DFT results

RbLiTeI6 [P312]; r2SCAN+D3(BJ); calculated energy gap: 2.15 eV
Y2TiNbGe2 [P-4m2]; WC; net spin moment: 0.00 μ_B/atom
RuAsTe [P21/c]; PET-OMat-S+D3(BJ) (machine-learned potential); average lattice thermal conductivity at room temperature: 23.38 W/(m K); isotropic average of the lattice thermal conductivity tensor at room temperature in the absence of isotopic disorder: 25.21 W/(m K)
La3Sb2Te [P-3m1]; PET-OMat-S (machine-learned potential); G_Hill: 26.55 GPa; Young's modulus (Voigt–Reuss–Hill average): 67.98 GPa; C11: 86.49 GPa; C12: 27.90 GPa; C13: 41.07 GPa; C33: 70.75 GPa
SrCoO6Br [P312]; HSE06; crystal density: 4.844 g/cm3; avg. NN distance rNN: 1.867 Å; lattice constant a: 4.848 Å; c-axis lattice parameter: 5.430 Å; mean distance d_avg of the 6 nearest atoms from the Br site: 1.775 Å
MgCdHg2Se4 [I-42m], uniaxial ε_[100] = +1.6%, ε⊥ = 0; PBEsol; lowest optical phonon frequency at Γ (imaginary shown as negative): 24.40 cm-1
Ba2Ca2Zn2BiAs3 [Cm]; HSE06; calculated energy gap: 0.80 eV
Zr2TiS6 [C2/m]; optB88-vdW (remark: doubtful: it includes the strain energy of another functional's geometry); formation enthalpy: -1.67 eV/atom
TiAgAl [P63/mmc], in the TiPdAl lattice; PBEsol; mean density of states in a window of roughly ±0.2 eV centred on EF: 0.815 states/eV per atom
MgCuLa [P-62m]; r2SCAN; formation enthalpy: 0.06 eV/atom
cubic CdS [F-43m], [001], [110] shear strain component = +4.5%; r2SCAN; strain energy per atom: 4.144 meV per atom; stress in shear: 1.163 GPa
rhombohedral Bi2Te3 [R-3m]; r2SCAN+D3(BJ); lowest optical phonon frequency at Γ (imaginary shown as negative): 38.56 cm-1; average lattice thermal conductivity at room temperature: 1.654 W/(m K); phonon thermal conductivity perpendicular to the c-axis at room temperature: 2.194 W/(m K); isotropic average of the lattice thermal conductivity tensor at room temperature in the absence of isotopic disorder: 1.664 W/(m K) [experimental value: thermal conductivity 1.6 W/(m K) (298 K, lattice part), thermal conductivity 1.5 W/(m K) (rhombohedral, in the basal plane, approximate value)]